DFT results

| Crystal | Symmetry | System | Theory | Remark | Result |
|---|---|---|---|---|---|
| PtNi5 | P4/mmm | (110) surface, 7.3 Å film | HSE | doubtful: the run may have ended in a false, metastable or unconverged electronic or spin state | workfunction 4.40 eV |
| Mg3Y2Au2 | Cmmm | - | GGA-PBEsol | - | E_f -0.50 eV per atom |
| ZrVPt6 | P4/mmm | neutral platinum on the zirconium site, 32-atom cell, from the pure elements | GGA-PBEsol | - | E_f 3.66 eV |
| LaNi4In6 (100) | I-42m | 10.0 Å film | r2SCAN+rVV10 | doubtful: it includes the strain energy of another functional's geometry | surface formation energy 1.61 J/m^2 |